r2SCAN predicts that Sb substituting for Si at the Σ9 (221)[1-10] symmetric tilt grain boundary in fluorite CoSi2 (on a Si site at a distance of 2.0 Å from the grain boundary plane, 1 solute atom per 1.27 nm² of boundary) (remark: not checked against measurements) has a segregation energy from a substitutional site in bulk CoSi2 (negative if bound) of -0.14 eV.